[Nb(C₆H₄O₂)(C₆H₅O₂)(OH)₂(H₂O)] dissolved in water, distorted octahedral, singlet, ligand bound by 3 phenolic O, protonated at phenolic O; ligand, in any protonation state: catecholate by B3LYP-D4/C-PCM with no outer waters -> highest normal-mode frequency (harmonic) 3805 1/cm
[Fe(C₂H₈N₂)₃]³⁺(aq), octahedral, doublet, ligand bound by 6 amine N; ligand, in any protonation state: ethylenediamine by B3LYP-D4/C-PCM with no outer waters -> highest normal-mode frequency (harmonic) 3523 1/cm